Q: What does DD-PBE0 on HSE06 geometries give for Y on Hf's site next to a vacancy of O in HfO2 (space group Pca21) (charge 0, spin 1/2, on the O site with 3 Hf at a mean 2.10 Å, about C1 symmetry, nucleus: O with 4 Hf at 2.04 to 2.25 Å, 5.46 Å from the atom with the most spin) (remark: the electron may be partly the host's own)?
A: The ¹⁷O hyperfine coupling (Axx + Ayy + Azz)/3 is -9.58 MHz, the uniaxial hyperfine constant b of the oxygen-17 nucleus (A∥ = a + 2b) is -1.57 MHz, the eQV_zz/h at the ¹⁷O nucleus is -1.12 MHz and the atomic spin population (Voronoi partitioning) is 0.010 electrons.

Task: estimate the ωB97X-D3(BJ) result for the saddle point for the gas-phase TaHI₄ + H₂ → TaH₂I₃ + HI protonolysis reaction (singlet reaction channel).
Answer: d(H–I) of the forming bond 1.64 Å and Mayer bond order (MBO) of the H–I bond being formed 0.84

Task: estimate the DD-PBE0 on r²SCAN geometries result for Ir interstitial in a-MgSiO₃ (ensemble mean over amorphous models, lowest-energy site in each) (remark: not checked against measurements; a learned potential made the glass).
Answer: (+3/+2) level relative to the valence band maximum 3.44 eV, (+2/+1) level relative to the valence band maximum 3.45 eV, (+1/0) level relative to the valence band maximum 4.35 eV and (0/−1) level relative to the valence band maximum 5.14 eV

Q: What does PBEsol give for interstitial O at the 1/2⟨110⟩ 60° dislocation in cubic Au (gold) (space group Fm3̄m) (1/2⟨110⟩(111) slip system, dislocation line along ⟨110⟩, one defect every 8.7 Å along the dislocation) (remark: the same calculation in r2SCAN missed its lab check in other metals)?
A: The defect–dislocation binding energy, positive for attraction is 0.57 eV.

Q: What does transition-state theory with Eckart tunneling on r²SCAN-D4//ωB97X-D3(BJ) give for the gas-phase ligand redistribution reaction SiH(CH₃)₂(N(CH₃)₂) + SiH₄ → SiH₂(CH₃)(N(CH₃)₂) + SiH₃CH₃ (remark: not checked against measurements)?
A: The log10 of the high-pressure-limit rate constant (cm³ molecule⁻¹ s⁻¹) at 100 °C is -49.4, the log10 of the high-pressure-limit rate constant (cm³ molecule⁻¹ s⁻¹) at 200 °C is -42.1, the log10 of the high-pressure-limit rate constant (cm³ molecule⁻¹ s⁻¹) at 300 °C is -37.2 and the log10 of the high-pressure-limit rate constant (cm³ molecule⁻¹ s⁻¹) at 400 °C is -33.8.

Q: What does HSE06 give for Bi on Ga's site in β-Ga2O3 (space group C2/m) (on the Ga site with 6 O neighbours at a mean 2.00 Å, net spin 0 μB at charge +2 and 1 μB at charge +1) (remark: the host also self-traps holes; such barriers missed their lab check, and real ones can be far lower)?
A: The ΔEb for hole capture, q = +1 (classical, from potential energy curves along the configuration coordinate) is 0.17 eV and the Marcus barrier for hole capture in charge state +1 is 0.14 eV.

Q: What does LC-ωPBE-D3(BJ)/SMD//B3LYP-D4 give for the aqueous oxidation of the Si-Si bond of Si(OH)3-Si(OH)3 (a cluster model of silicon) by peracetic acid (3 further explicit waters, etchant at 1 mol/L, multistep oxidation) (remark: this method missed its lab check; the change with temperature is unreliable)?
A: The common logarithm of the transition-state theory (TST) rate per bond per second in 1 molar etchant at 80 °C is -3.4.

Task: estimate the r²SCAN+rVV10 result for the band of the rock of BH2 bonded to two Si (one mode per cell) at the reacting site after the step BH3(g) → BH2* + H* (at neighbouring atoms of two dimers in one row (bare Si and bare Si)) on otherwise H-covered Si(001)-2×1 (2.4 nm² cell) (remark: not checked against measurements; the product may have lower forms).
Answer: out-of-plane IR intensity per cell 0.0 km/mol

Q: What does optB88-vdW on rev-vdW-DF2 geometries give for an ordered monolayer of the thiol C11H22S (R-SH → RS* + ½ H2, R = undec-10-enyl) on bare TiN(100) (4.48 molecules per nm², 2 per cell) (remark: this kind of calculation missed its lab check; such changes were mostly too negative; noisy by about 0.05 eV)?
A: The work function change upon coating is 1.52 eV.

Task: estimate the PBEsol + spin-orbit coupling + Landauer transport result for interstitial O at the asymmetric 35.4° grain boundary (1 -4 1)/(-11 -4 5) (Σ27) in fcc Ir (site ranked 64 of 123 from the most stable by a learned potential, 1.06 solute atoms per nm²) (remark: the same calculation in r2SCAN missed its lab check on pure metals' clean boundaries).
Answer: segregation-induced change in GB specific resistance 0.117 fΩ m², AR 0.766 fΩ m², average reflection probability R for electrons incident from the (1 4̄ 1) grain 59.8 %, average reflection probability R for electrons incident from the (1̄1 4̄ 5) grain 59.5 % and areal Landauer conductance 0.7790 ×10¹⁵ S/m²

Task: estimate the LAK ΔSCF on r²SCAN geometries result for an O atom (of a hydroxyl; neighbours Ga at 1.86 Å (which has 4 O), Zn at 1.97 Å (4 O); H at 0.986 Å; 0.99 Å from the defect) at interstitial H (charge +1; as a hydroxyl; nearest metals Ga at 2.4 Å, Zn at 2.4 Å, Ga at 2.7 Å, Ga at 2.7 Å and Zn at 2.9 Å) in amorphous Ga-Zn oxide (Ga:Zn = 1:1) (remark: a learned potential made the glass; includes a lasting rearrangement of the glass; without the cell's charged background, about 0.2 eV higher per unit of positive charge).
Answer: O 1s chemical shift in binding energy, referenced to the average of all O sites in the defect-free film 1.48 eV

Task: estimate the LAK ΔSCF on r²SCAN geometries result for an O atom (of a hydroxyl; neighbours Ga at 1.95 Å (which has 5 O), Ga at 1.99 Å (5 O); H at 0.974 Å; 0.97 Å from the defect) at interstitial H (charge +1; as a hydroxyl; nearest metals Ga at 2.5 Å, Ga at 2.5 Å, Ga at 3.3 Å, Zn at 3.4 Å and Ga at 3.5 Å) in amorphous In-Ga-Zn oxide (In:Ga:Zn = 1:3:2) (remark: a learned potential made the glass; without the cell's charged background, about 0.2 eV higher per unit of positive charge).
Answer: O 1s chemical shift in binding energy, referenced to the average of all O sites in the defect-free film 2.25 eV

Task: estimate the PBEsol on HSE06 geometries result for Ga on Al's site next to Li on Al's site in wurtzite AlN (space group P63mc) (charge +1, spin 3/2, about Cs symmetry, nucleus: N with 3 Al at 1.87 Å and 1 Li at 2.01 Å, 3.28 Å from the atom with the most spin).
Answer: ¹⁴N isotropic hyperfine coupling constant 3.73 MHz, ¹⁴N anisotropic hyperfine constant b (A∥ = a + 2b) 3.91 MHz, e²Qq/h (¹⁴N) 1.62 MHz and atomic spin population (Voronoi partitioning) 0.309 electrons

Q: What does HSE06 on r²SCAN geometries give for an In atom (bonded to 6 O; 3.12 Å from the defect) at an O vacancy with one H 6.0 Å away (charge -1; as H on metal; the missing O was bonded to 1 In and 2 Ga; the metals nearest to the vacant site are In at 2.0 Å, Zn at 2.3 Å, Ga at 2.5 Å, Ga at 3.0 Å and In at 3.1 Å) in amorphous In-Ga-Zn oxide (In:Ga:Zn = 2:3:1) (remark: such values missed their lab check, which had only other elements; a learned potential made the glass; it may ionize in a larger cell; metals trap two of the electrons, and in HSE06 such forms are almost never as stable as charge +1)?
A: The ¹¹⁵In quadrupolar coupling constant C_Q is 238 MHz.

Task: estimate the rev-vdW-DF2//r²SCAN+rVV10 result for the reaction AlMe3 → AlMe2* + Me* (dissociative adsorption) on bare α-quartz SiO2(0001), closed by siloxane bridges (1.44 nm² cell) (remark: not checked against measurements).
Answer: adsorption energy prior to reaction (negative values indicate binding) -0.50 eV

Q: What does HSE06 give for copper at the zinc position in zincite (zinc oxide) (M_tot = 2 μ_B at q = +1, M_tot = 1 μ_B at q = 0)?
A: The (+1/0) level relative to the valence band maximum is 0.18 eV and the (+1/0) level's depth below the conduction band minimum is 2.36 eV.

Q: What does HSE06 give for the germanium–aluminum complex (Ge_Y–Al_Y) in cubic yttrium oxide (space group Ia3̄) (charge 0, spin 1/2, on the Y site with 6 O at a mean 2.28 Å and the Y site with 6 O at a mean 2.28 Å, about C1 symmetry, nucleus: Y with 6 O at 2.25 to 2.37 Å, 3.79 Å from the atom with the most spin) (remark: this charge is never the stable one)?
A: The atomic spin population (Voronoi partitioning) is 0.006 electrons, the s contribution to the site's PAW-sphere spin magnetisation is 0.001 electrons, the Np↑ − Np↓ in the atom's PAW sphere is 0.004 electrons, the integrated d spin density inside the atomic PAW sphere is 0.004 electrons and the f-projected spin magnetization within the atom's PAW sphere is 0.001 electrons.

Q: What does PBEsol on r²SCAN geometries give for a neutral hafnium monovacancy in cubic HfC (hafnium carbide) (space group Fm3̄m) (remark: not checked against measurements; the vacancy reconstructs)?
A: The formation energy relative to bulk Hf is 9.01 eV.

Q: What does r2SCAN give for a Ga atom (bonded to 4 O; 3.96 Å from the defect) at an O vacancy (charge 0; the missing O was bonded to 1 Ga and 2 Zn; nearest metals Ga at 1.5 Å, Zn at 1.5 Å, Zn at 2.1 Å, Ga at 3.2 Å and Zn at 3.4 Å) in a-Ga-Zn-O (cation ratio Ga:Zn = 1:2) (remark: such values missed their lab check; a learned potential made the glass)?
A: The ⁷¹Ga quadrupole coupling C_Q (eQV_zz/h) is -11.3 MHz and the electric field gradient asymmetry parameter is 0.74.

Task: estimate the r2SCAN result for the W-C pair (W on Mo's site and interstitial C) in Mo (space group Im-3m) (108-site supercell, 4.84 Å apart, sharing 1 host neighbour, C beside 6 Mo) (remark: not checked against measurements).
Answer: binding energy of the complex (positive if association is favoured) 0.016 eV

Q: What does DD-PBE0 give for hydrogen interstitial defect in a-Sn-Zn-O, Sn/Zn = 2/1 (site mean) (remark: a learned potential made the glass; leaves out levels buried in the valence band, so may be too shallow)?
A: The EKS − E_CBM for the occupied H level, q = -1 is -2.56 eV.

Q: What does r²SCAN with semicore states give for a Ga atom (bonded to 4 O at 1.83 to 1.90 Å) in a-Ga-Zn-O (cation ratio Ga:Zn = 2:1) (defect-free, melt-quenched sample 3) (remark: such values missed their lab check; a learned potential made the glass)?
A: The ⁷¹Ga quadrupole coupling C_Q (eQV_zz/h) is -13.7 MHz.

Task: estimate the ωB97M-V//ωB97X-D3(BJ) result for the gas-phase addition of HCHO to MoO₂(acac)2 giving Mo(HCOO)(acac)2(OH) (acac: acetylacetonate) (remark: not checked against measurements).
Answer: TS enthalpy at 298 K vs. separated reactants (triplet path, step 2 of 2) 162.7 kJ mol⁻¹

Q: What does rev-vdW-DF2 give for the elementary step SiH₂I₂* → SiHI₂* + H* on the Si termination of NiSi₂(111) at 15.6 nm⁻² Ni precoverage (lateral cell area: 1.15 nm²) (remark: this method missed its lab check on clean surfaces' barriers; it binds differently on the clean surface)?
A: The change in apparent activation energy relative to the clean surface, both measured from the gas phase is -2.71 eV.

Task: estimate the HSE06 result for a regular Si-Si bond with an added H atom near the SiO₂/relaxed Si₀.₂₅Ge₀.₇₅(001) interface (Si₀.₂₅Ge₀.₇₅ side of interface 2, d = 0.7 Å) (remark: one site in one model; not checked against measurements).
Answer: binding energy of H relative to an interstitial H 8.6 Å into the Si₀.₂₅Ge₀.₇₅, EF at the VBM of Si₀.₂₅Ge₀.₇₅ (positive = bound) 0.53 eV

Task: estimate the r2SCAN result for a Ga atom (bonded to 4 O; 2.94 Å from the defect) at interstitial H (charge -1; as H on metal; nearest metals Zn at 1.6 Å, In at 2.4 Å, Ga at 2.9 Å, In at 3.0 Å and In at 3.0 Å) in amorphous mixed oxide of indium, gallium and zinc in the atomic proportions 4:1:1 (remark: not checked against measurements; a learned potential made the glass; usually not the lowest form at this charge; without the cell's charged background, about 0.2 eV higher per unit of positive charge; with the core hole its sign may differ).
Answer: initial-state Ga 1s core-level shift (CLS) from the mean Ga binding energy in the defect-free film 0.07 eV and initial-state Ga 1s core-level binding energy shift relative to the same atom in the defect-free structure 0.04 eV

Q: What does rev-vdW-DF2//r²SCAN+rVV10 give for the etch step CF4(g) → CF3 (on 1 Rh) + F (on 3 Rh) (CF4 breaking its C-F bond) on Rh(111) at zero adsorbate coverage (A = 0.99 nm² per surface cell) (remark: not checked against measurements; its electronic state is in doubt; r2SCAN+rVV10's magnetism here may be an artefact)?
A: The barrier height measured from the adsorbed state is 1.95 eV, the ETS relative to the separated reactants is 1.81 eV, the reverse reaction barrier is 2.08 eV and the Ea,overall (largest rise from any state to a later one) is 1.95 eV.

Task: estimate the ωB97M-V//r²SCAN+rVV10 result for the reaction Fe* + 3 F* + 3 HCl(g) → Fe vacancy + FeCl3(g) + 3 HF(g) at a top Fe atom (originally bonded to 5 F) on FeF3(01-12) at its fivefold site (1.33 nm² cell) (remark: r2SCAN+rVV10 missed its lab check on which materials etch).
Answer: overall reaction energy, normalized per atom removed 4.06 eV

Task: estimate the rev-vdW-DF2 result for an ordered monolayer of the carboxylic acid C12H22O2 (R-COOH → RCOO* + ½ H2, R = undec-10-enyl) on bare Ta(110) (3.72 molecules per nm², 2 per cell) (remark: this kind of calculation missed its lab check; such changes were mostly too negative; a carboxylate has bent over, and binds through its carbon too).
Answer: work function change upon coating -1.12 eV

Task: estimate the DD-PBE0 on HSE06 geometries result for palladium at the zirconium position in monoclinic zirconia (charge -1, spin 1/2, about C1 symmetry, nucleus: Zr with 7 O at 2.00 to 2.32 Å, 3.94 Å from the atom with the most spin).
Answer: atomic spin population (Voronoi partitioning) 0.010 electrons

Q: What does RPBE give for Pt/Zr(0001) (single adatom, B step, triangular microfacet) (remark: the same calculation in r2SCAN+rVV10 missed its lab check on metal adatoms; the program warned about an electronic state; the slab's magnetism may be an artefact)?
A: The adatom binding energy at the foot of the step, relative to the free atom (negative if bound) is -6.890 eV.

Task: estimate the CCSD(T)//ωB97X-D3(BJ) result for gaseous InMe3(OMe2) (name: (dimethyl ether)trimethylindium) (remark: not checked against measurements).
Answer: IE_v 8.55 eV and adiabatic ionisation energy 7.48 eV